DFT results

Compound, Space group, Functional, Result
CoGaGe, F-43m, r2SCAN, ε_2 at 0.5 eV excluding the intraband (Drude) term 46; ε_2 at 0.75 eV excluding the intraband (Drude) term 17; ε_2 at 1 eV excluding the intraband (Drude) term 9.6; ε_2 at 1.25 eV excluding the intraband (Drude) term 16; ε_2 at 1.5 eV excluding the intraband (Drude) term 16; ε_2 at 2 eV excluding the intraband (Drude) term 12
Ag2MgInS4, I-4, r2SCAN, ε_2 at 3 eV excluding the intraband (Drude) term 0.92; ε_2 at 5 eV excluding the intraband (Drude) term 4.1
SrMnFeP2, I-4m2, r2SCAN, atomic volume 18.6 Å³/atom
PdPt2Au9, P4/mmm, r2SCAN, plasma frequency 6.75 eV; root-mean-square Fermi velocity 9.20 ×10⁵ m/s; resistivity–mean free path product (ρλ) 10.5 ×10⁻¹⁶ Ω m²; lowest free-carrier plasma energy 6.66 eV; highest plasma frequency ω_p in any direction 6.94 eV; ρλ along the most favorable axis 10.0 ×10⁻¹⁶ Ω m²